Calculated properties

According to DFT (PBEsol), Pt3PdSi2 (platinum palladium silicide) (Amm2, #38) has a density of states within about 0.4 eV of the Fermi level of 0.189 states/eV per atom.
According to DFT-LDA, the (100) facet of cesium lead bromide (I4/mcm, #140) (7.9-Å-thick slab) has a surface energy of 0.17 J/m².
According to RPBE, Au substituting for Al in B2 ScAl (Pm-3m) (1 in 16) has a density of states within about 0.4 eV of the Fermi level of 0.569 states/eV per atom.
At the DFT (PBEsol) level, the neutral V_Cd defect in cadmium sulfide (I4/mmm, #139) (32-atom simulation cell, +3% equibiaxial strain parallel to (001)) shows a calculated gap between filled and empty levels of 0.000 eV.
At the PET-MAD-S 1.6 (machine-learned potential) level, the Sn_Ga defect in ordered In0.5Ga0.25Al0.25As (Pmm2, #25) (1/4 substitution) shows a substitution energy of 0.67 eV.
At the MACE-MPA-0 (machine-learned potential) level, Sb substituting for Sn in SnSi3 (P-4m2) (1 in 8) shows a substitution energy of 0.21 eV.
According to DFT (PBEsol), the neutral Sn_Te defect in a sheet of SnPtTeSSe2 (36-atom host supercell) has a height between the outermost atoms of 3.460 Å, a mean outward shift of the defect site's first shell of neighbours of 0.085 Å and a largest shift of a host atom of 0.284 Å.
According to DFT-LDA, the neutral Ru_Sc defect in Sc-Ru compound ScRu (R-3m, #166) (32-atom simulation cell, +2% equibiaxial strain parallel to (111)) has a density of states within about 0.4 eV of the Fermi level of 0.815 states/eV per atom.
According to DFT (PBEsol), ordered Hf0.5Zr0.25Ti0.25O2 (Pm, #6) has a volume of 11.0 Å³ per atom.
At the DFT (PBEsol) level, the (001) facet of paratellurite (tellurium dioxide) (5.6-Å-thick slab) shows a mean distance to the nearest neighbour of 1.907 Å, a distance between the film's outermost nuclei of 4.043 Å and a shortest distance between two atoms of 1.848 Å.
At the MACE-MPA-0 (machine-learned potential) level, the Ga_Cd defect in ordered Cd0.5Zn0.5Te (R3m, #160) (1/7 substitution) shows a substitution energy of 0.55 eV.
According to HSE06@PBE, the (010) facet of ordered Sn0.5Ge0.5O2 (P2_1/c, #14) (4.9-Å-thick slab) has a calculated smallest direct gap of 2.790 eV.